We ran r2SCAN on YZn4Ga2 (Cmmm) (at 5 GPa) and found that its density of states within about 0.2 eV of the Fermi level is 0.262 states/eV per atom, its shear modulus (Hill average) is 52.67 GPa, its Young's modulus (Hill average) is 135.9 GPa, its Poisson's ratio (Hill average) is 0.290, its longitudinal speed of sound in a polycrystal is 4.960 km/s and its transverse speed of sound in a polycrystal is 2.696 km/s.
We ran PBEsol on B20 manganese monosilicide (under uniaxial strain of +0.5% in the [001] direction) and found that its density of states within about 0.2 eV of the Fermi level is 0.689 states/eV per atom, its spin polarisation near the Fermi level is -35.55 %, its largest spin moment on one atom is 0.939 μB, its energy relative to the unstrained cell is 0.277 meV/atom and its uniaxial stress, positive in tension is 1.766 GPa. In experiments on unstrained MnSi (B20, P213), the ordered moment is 0.4 μB (for Mn, approximate, helical ordered state).
We ran SCAN on cubic perovskite VBaO3 and found that its density of states within about 0.2 eV of the Fermi level is 0.300 states/eV per atom and its spin polarisation near the Fermi level is 98.72 %.
When Cu4LaBa3 (P4/mmm, No. 123) (constrained to the Ba3LaAu4 lattice) is calculated with OFR2, the density of states within about 0.2 eV of the Fermi level is 0.978 states/eV per atom.
We ran rev-vdW-DF2 on ordered Hf0.5Ti0.5S0.5SeTe0.5 (Pm, No. 6) (under +4.5% shear between [001] and [010]) (remark: doubtful: the cells may differ in a second way, such as a distortion that only some of them made, so their differences needn't come from the stated change) and found that its density of states within about 0.2 eV of the Fermi level is 0.191 states/eV per atom and its energy relative to the unstrained cell is 5.314 meV/atom.
We ran WC on Sr2CuO2Cl2 (I4/mmm) (on the lattice of Ca2CuO2Cl2) and found that its density of states within about 0.2 eV of the Fermi level is 0.112 states/eV per atom.
We ran r2SCAN on Fe5Ge (Cmmm, No. 65) and found that its density of states within about 0.2 eV of the Fermi level is 0.552 states/eV per atom, its spin polarisation near the Fermi level is -41.83 % and its largest spin moment on one atom is 2.742 μB.
We ran PBEsol on InPt6Sb (P4/mmm, No. 123) (constrained to the Ni6InSb lattice) and found that its density of states within about 0.2 eV of the Fermi level is 0.269 states/eV per atom.
When BiTh (Pm-3m, No. 221) is calculated with optB86b-vdW, the density of states within about 0.2 eV of the Fermi level is 1.087 states/eV per atom, the mean Fermi velocity is 3.755 10⁵ m/s, the shear modulus (Hill average) is 30.48 GPa, the Young's modulus (Hill average) is 81.09 GPa, the elastic constant C11 is 111.5 GPa and the elastic constant C12 is 63.64 GPa.
We ran PBEsol on Ga2Cu3Pd3 (Pmmm, No. 47) and found that its density of states within about 0.2 eV of the Fermi level is 0.268 states/eV per atom, its shear modulus (Hill average) is 62.53 GPa, its Young's modulus (Hill average) is 167.5 GPa, its Poisson's ratio (Hill average) is 0.339, its longitudinal speed of sound in a polycrystal is 5.014 km/s and its transverse speed of sound in a polycrystal is 2.475 km/s.
When LuNiP2 (P4/nmm) is calculated with optB86b-vdW, the density of states within about 0.2 eV of the Fermi level is 0.711 states/eV per atom.
We ran r2SCAN on PtTbAs (F-43m, No. 216) and found that its density of states within about 0.2 eV of the Fermi level is 0.016 states/eV per atom and its largest spin moment on one atom is 5.875 μB.
When europium(III) oxide (P-3m1, No. 164) (constrained to the Lu2O3 lattice) is calculated with PBEsol+SOC, the density of states within about 0.2 eV of the Fermi level is 1.621 states/eV per atom, the largest spin moment on one atom is 5.962 μB and the largest orbital moment on one atom, in size is 0.965 μB.
When Au3PO6 (Cmmm, No. 65) is calculated with HSE06 (remark: doubtful), the density of states within about 0.2 eV of the Fermi level is 0.142 states/eV per atom.
When TiCu2Al (Fm-3m) is calculated with LDA (VWN), the density of states within about 0.2 eV of the Fermi level is 0.425 states/eV per atom and the mean Fermi velocity is 4.947 10⁵ m/s.
When SrRu2Se6 (P-31m) is calculated with r2SCAN, the density of states within about 0.2 eV of the Fermi level is 0.323 states/eV per atom.
When Ni2CoSn (F-43m) is calculated with r2SCAN, the density of states within about 0.2 eV of the Fermi level is 0.865 states/eV per atom, the mean Fermi velocity is 3.944 10⁵ m/s, the spin polarisation near the Fermi level is -53.21 % and the largest spin moment on one atom is 1.708 μB.
When ZrGa2-type Al2Ti (at 6 GPa) is calculated with HSE06, the density of states within about 0.2 eV of the Fermi level is 0.282 states/eV per atom.
When WCu (Pmma) is calculated with vdW-DF3-opt1, the density of states within about 0.2 eV of the Fermi level is 0.601 states/eV per atom and the mean Fermi velocity is 4.674 10⁵ m/s.
We ran r2SCAN on ordered BaZnGe0.5Sn0.5 (P-6m2, No. 187) (+3% strain along [0001], no Poisson relaxation) and found that its density of states within about 0.2 eV of the Fermi level is 0.253 states/eV per atom and its uniaxial stress, positive in tension is 1.869 GPa.
We ran PBEsol on GaMn5 (Cmmm, No. 65) ((001) plane strained biaxially by +1%) and found that its density of states within about 0.2 eV of the Fermi level is 0.992 states/eV per atom, its spin polarisation near the Fermi level is 35.05 %, its largest spin moment on one atom is 2.683 μB, its energy relative to the unstrained cell is 2.564 meV/atom and its mean in-plane stress, positive in tension is 3.566 GPa.
When Mo5Nb3 (P4/mmm, No. 123) is calculated with LDA+SOC, the density of states within about 0.2 eV of the Fermi level is 0.481 states/eV per atom.
We ran HSE06 on Sn2Si4GeC (Pm, No. 6) (at 6 GPa) and found that its density of states within about 0.2 eV of the Fermi level is 0.039 states/eV per atom.
We ran r2SCAN on Al3Zr2 (Fdd2, No. 43) ((001) plane strained biaxially by -1%) and found that its density of states within about 0.2 eV of the Fermi level is 0.510 states/eV per atom, its energy relative to the unstrained cell is 2.889 meV/atom and its mean in-plane stress, positive in tension is -2.561 GPa.
When RhIr3 (I4/mmm, No. 139) is calculated with PBEsol, the density of states within about 0.2 eV of the Fermi level is 0.997 states/eV per atom and the mean Fermi velocity is 5.608 10⁵ m/s.
We ran revTPSS on YTi2B2 (I4/mmm) (on the lattice of LaTi2B2) and found that its density of states within about 0.2 eV of the Fermi level is 0.874 states/eV per atom.
We ran PBEsol on InPd3 (Pm-3m, No. 221) (under uniaxial strain of -0.8% in the [111] direction) and found that its density of states within about 0.2 eV of the Fermi level is 0.823 states/eV per atom, its mean Fermi velocity is 3.530 10⁵ m/s, its energy relative to the unstrained cell is 0.672 meV/atom and its uniaxial stress, positive in tension is -1.586 GPa.
We ran MS1 on SnZrSe2Te2 (Cm) (-2.4% biaxial strain in the (100) plane) and found that its density of states within about 0.2 eV of the Fermi level is 0.242 states/eV per atom.
When AgCoLa2 (P21/m, No. 11) (under uniaxial strain of -1.5% in the [010] direction) is calculated with PBEsol, the density of states within about 0.2 eV of the Fermi level is 0.768 states/eV per atom.
We ran r2SCAN on Al2PtNiCo3Ti3 (Cm, No. 8) (under uniaxial strain of -3.6% in the [010] direction) and found that its density of states within about 0.2 eV of the Fermi level is 0.526 states/eV per atom, its spin polarisation near the Fermi level is 21.34 %, its largest spin moment on one atom is 1.420 μB, its energy relative to the unstrained cell is 5.833 meV/atom and its uniaxial stress, positive in tension is -4.580 GPa.
When Mn3Ge (P63/mmc, No. 194) (at 8 GPa) is calculated with LDA, the density of states within about 0.2 eV of the Fermi level is 1.481 states/eV per atom, the spin polarisation near the Fermi level is 50.14 % and the largest spin moment on one atom is 1.112 μB. Experimentally, Mn3Ge (hexagonal, P63/mmc) at ambient pressure has an ordered moment of 2 μB (for Mn, neutron diffraction).
We ran MS-PBEl on PtCu5TaTi (Pmm2, No. 25) (-3.6% biaxial strain parallel to (001), zero out-of-plane strain) and found that its density of states within about 0.2 eV of the Fermi level is 0.609 states/eV per atom.